First-principles data

- hexagonal HgVSe2 (P63/mmc, hexagonal): r²SCAN+rVV10 magnetization M 0.0 μB/atom
- trigonal Ti3Fe2Co (P-3m1, trigonal): DFT-r2SCAN magnetization M 0.2 μB/atom
- hexagonal Ce3AlVS7 (P63, hexagonal): DFT-r2SCAN magnetization M 0.0 μB/atom
- triclinic CsBiCuBr6 (P1, triclinic): r²SCAN+rVV10 magnetization M 0.1 μB/atom
- tetragonal ScTi2Ga2 (P4/mbm, tetragonal): DFT-r2SCAN magnetization M 0.0 μB/atom
- triclinic C16H11MnN4O3 (P-1, triclinic): r²SCAN+rVV10 magnetization M 0.0 μB/atom
- monoclinic Ra2CuBr6 (P21/c, monoclinic): r²SCAN+U+rVV10 magnetization M 0.1 μB/atom
- tetragonal Rb2CuHgCl6 (I4/mmm, tetragonal): r²SCAN+U+rVV10 magnetization M 0.0 μB/atom
- hexagonal YNi3Si2 (P6/mmm, hexagonal): DFT-r2SCAN magnetization M 0.1 μB/atom
- hexagonal Cs3W2Cl9 (P63/mmc, hexagonal): r²SCAN+U+rVV10 magnetization M 0.0 μB/atom
- tetragonal La2FeGa2Ge4 (I4/mmm, tetragonal): DFT-r2SCAN magnetization M 0.0 μB/atom
- rhombohedral Sr3U4N9 (R3, rhombohedral): DFT-r2SCAN magnetization M 0.1 μB/atom
- monoclinic Ni2Zn (P2/m, monoclinic): DFT-r2SCAN magnetization M 0.2 μB/atom
- tetragonal VCoNi2 (I-4m2, tetragonal): DFT-r2SCAN magnetization M 0.2 μB/atom
- monoclinic Fe8N3 (C2, monoclinic): DFT-r2SCAN magnetization M 0.0 μB/atom
- CsNaPuF6 (P-31c): DFT-r2SCAN magnetization M 0.4 μB/atom